formula; symmetry; functional; formation energy from the elements [eV atom⁻¹]
S5O4; I-4; rev-vdW-DF2; -0.6